DFT results

HISS predicts that V_O + H near the interface of o-HfO2(100) on amorphous SiO2 (offset 0.7 Å from interface no. 1 toward the interior of the orthorhombic HfO2) (remark: one site in one model; a metastable level in HSE06; the passivant doesn't stay bonded at the defect; the defect moves or rebonds away from this site; its depth differs with its charge; the same calculation in HSE06 missed its lab check) has a thermodynamic transition level (+3/+2) with respect to the valence band maximum of orthorhombic HfO2 of 6.41 eV.